Calculated properties

MnCo2Al3 in P4/mmm, #123 | AM05 | density of states within about 0.2 eV of the Fermi level: 0.520 states/eV per atom | spin polarisation near the Fermi level: -19.98 % | largest spin moment on one atom: 1.940 μB
MgTa2Sn in P4/mmm, #123 | optB86b-vdW | density of states within about 0.2 eV of the Fermi level: 0.415 states/eV per atom | mean Fermi velocity: 4.528 10⁵ m/s
NbRuIrMo in Pmmm, #47, at the lattice parameters of NbRuIrCo | DFT (PBEsol) | density of states within about 0.2 eV of the Fermi level: 0.906 states/eV per atom | mean Fermi velocity: 6.006 10⁵ m/s | Drude plasma energy (mean over directions): 8.938 eV | resistivity times mean free path, ρλ (mean over directions): 4.377 10⁻¹⁶ Ω m²
BaSrNb2O6 in Fm-3m, at 5 GPa | DFT-LDA | density of states within about 0.2 eV of the Fermi level: 0.234 states/eV per atom